{"compound": "La8ZnIn2", "space_group": "C2/m", "method": "r2SCAN", "ρλ product along the least favorable axis [×10⁻¹⁶ Ω m²]": 32.2}
{"compound": "iron digermanide", "space_group": "C2/m", "method": "r2SCAN", "ρλ product along the least favorable axis [×10⁻¹⁶ Ω m²]": 49.8}
{"compound": "Sc2PtGe2", "space_group": "C2/m", "method": "r2SCAN", "ρλ product along the least favorable axis [×10⁻¹⁶ Ω m²]": 26.8, "current spin polarization [%]": 13}
{"compound": "MnSbSe4", "space_group": "C2/m", "method": "r2SCAN+rVV10", "ρλ product along the least favorable axis [×10⁻¹⁶ Ω m²]": 217}